The reaction BuSH → SBu* + H* (by S-H scission, with the H going to the surface's O; BuSH = butanethiol) on Ru(0001), with a quarter layer of O in hcp hollows (2×2) (1.01 nm² cell, gas at 10 Pa) was studied in transition-state theory on optB88-vdW//r²SCAN+rVV10 (remark: r2SCAN+rVV10 missed its lab check on sticking probabilities), where its log10 of the first-order rate constant for reaction of the adsorbed species, in s⁻¹, at 250 °C equals 8.7.
Within HSE06 on r²SCAN geometries, a Ga atom (bonded to 5 O; 2.67 Å from the defect) at interstitial H (charge -1; as a hydroxyl; nearest metals Ga at 2.5 Å, Ga at 2.6 Å, Ga at 2.6 Å, Ga at 2.7 Å and Ga at 3.0 Å) in Ga2O3 in the amorphous state (remark: such values missed their lab check; a learned potential made the glass; metals trap two of the electrons, and in HSE06 such forms are almost never as stable as charge +1) is found to have a gallium-71 quadrupolar coupling C_Q of -16.0 MHz.
an isolated slab with 6 metal-atom layers built from bulk ferroelectric Pca21 Hf0.5Zr0.5O2 in the (101) orientation ((1×2) slab polarized along c, alternating planes of hafnium and zirconium, 1 O²⁻ per 74 Å² cell taken from the negative face and placed on the positive face) was studied in one-shot HSE06 on r²SCAN+rVV10 orbitals and geometries (remark: this method missed its lab check; the k-mesh can miss a band edge), where its E_vac − E_VBM(bulk) at the positive polar surface equals 7.86 eV and its bulk-referenced IP on the negative side of the polarization equals 7.27 eV.
A Zn atom (in C2H5Zn; bonded to C, and to 2 O of the surface) of the adsorbed product of the step O-H* + ZnEt2 → O-ZnEt* + C2H6 on hydroxylated (-111) face of monoclinic-phase HfO2 bearing 2.3 terminal and 2.3 bridging OH groups per square nanometer (coverage = 0.76/nm2) was studied in HSE06 ΔSCF on r²SCAN+rVV10 geometries (remark: not checked against measurements; the product may have lower forms), where its core-level Zn 2p3/2 binding-energy shift (relative to Zn bonded to 2 C in gaseous ZnEt2) equals -1.52 eV.
the aqueous [MoCl6]⁻ ion (oct., spin mult. 2) was studied in B3LYP-D4/C-PCM with no outer waters, where its zero-point energy equals 18.0 kJ/mol, its symmetric Mo–L stretch frequency (harmonic) equals 354 cm^-1 and its co-ordination number of the molybdenum centre equals 6.
Within scalar-relativistic r²SCAN, the Sb + Hg system (two neutral atoms in free space) (lowest-energy state found, separate α and β spatial orbitals) is found to have a difference between the numbers of majority- and minority-spin electrons at 1.5 Å of 1, a difference between the numbers of majority- and minority-spin electrons at 1.6 Å of 1, a difference between the numbers of majority- and minority-spin electrons at 1.8 Å of 1, a difference between the numbers of majority- and minority-spin electrons at 2 Å of 1, a difference between the numbers of majority- and minority-spin electrons at 2.2 Å of 1 and a difference between the numbers of majority- and minority-spin electrons at 2.4 Å of 3.
the gas-phase reaction RuHBr2 → RuBr + HBr was studied in PBE0-D3(BJ) (remark: not checked against measurements; the saddle lies below the separated products), where its one-step enthalpy of the transition state relative to the reactants at 298 K equals 142.2 kJ/mol and its Δ‡S (one step, 298 K, 1 bar) equals 9 J/(mol K).
Within HSE06 on r²SCAN geometries, an O atom (bonded to 3 In; to 4 In without the defect; 3.36 Å from the defect) at interstitial H (charge +1; as a hydroxyl; nearest metals In at 2.5 Å, In at 2.7 Å, In at 2.7 Å, Ga at 2.8 Å and Ga at 2.9 Å) in amorphous In-Ga-O with In:Ga = 3:1 (remark: such values missed their lab check; a learned potential made the glass; includes a lasting rearrangement of the glass) is found to have a ¹⁷O C_Q of 7.50 MHz.
Within r²SCAN-D4/SMD//B3LYP-D4 with 12 explicit outer waters, the reaction [Cd(H2O)7]²⁺ + C2H4NO2⁻ ⇌ [Cd(C2H4NO2)(H2O)4]⁺ + 3 H2O in aqueous solution (ligand, in any protonation state: glycinate) (remark: the same calculation in ωB97M-V/SMD missed its lab check; the method's mean absolute error on like measurements is 1.9 log units) is found to have a lg K for complex formation at 25 °C of 6.5.
An O atom (bonded to 1 In and 3 Zn at 1.96 to 2.13 Å) in amorphous mixed oxide of indium, gallium and zinc in the atomic proportions 2:1:2 (no defects, quench #2) was studied in r²SCAN with semicore states (remark: such values missed their lab check; a learned potential made the glass), where its ¹⁷O C_Q equals 1.48 MHz.
an isolated pair of neutral Co and Xe atoms (lowest electronic state found, spin-unrestricted) was studied in scalar-relativistic LDA (remark: unlike r2SCAN's), where its difference between the numbers of majority- and minority-spin electrons at 2.2 Å equals 1.
a thin-film AlN(0001) capacitor (wurtzite phase, MoO2-terminated SrMoO3(001) electrodes, short-circuited) (8 cation planes thick, cubic perovskite SrMoO3 strained to fit the film, single domain) was studied in PBEsol on r²SCAN+rVV10 geometries (remark: the same calculation in HSE06 missed its lab check; an electrode reconstructed; an interface reacted; sensitive to spin), where its electron Schottky barrier height with polarization pointing away from the interface equals 3.05 eV, its electron barrier height for polarization directed toward the interface equals 1.86 eV, its Schottky barrier for holes ΦBp (P away from the contact) equals 1.13 eV and its hole injection barrier at the electrode to which the polarization points equals 2.33 eV.